{"compound": "OH-terminated α-cristobalite SiO2(101) bearing 4.9 single Si–OH groups per square nanometer", "system": "surface O atom (bonded to H and Si, and to Mg of the adsorbate; donating an H bond to O; 0.1 Å below the adsorbate-free surface's top heavy atom) beside intact adsorbed bis(N,N'-diisopropylacetamidinato)magnesium, adsorption density 0.61 nm⁻²", "method": "r2SCAN+rVV10", "remark": "at best metastable, as a reacted form is lower", "d_O-H [Å]": 0.99, "d_O-Si [Å]": 1.66, "O–Mg bond length to the adsorbate [Å]": 2.12, "H···O distance of the donated hydrogen bond [Å]": 1.80}